First-principles data

AlB2As3 [I-4m2], at 2.5 GPa / PET-OMat-S (machine-learned potential) / average lattice thermal conductivity at 300 K 90.30 W m-1 K-1 / basal-plane (⊥ c) lattice thermal conductivity at T = 300 K 107.0 W m-1 K-1 / c-axis lattice thermal conductivity at 300 K 56.89 W m-1 K-1 / isotropic average of the lattice thermal conductivity tensor at 300 K in the absence of isotopic disorder 91.98 W m-1 K-1
TaCuGe2 [P4/nmm] / DFT (PBEsol) / K_0 164 GPa